Crystal  Symmetry  Functional  Density of states within about 0.4 eV of the Fermi level [states/eV per atom]
Pd4Pt4In  I4/mmm  LDA (VWN)  1.048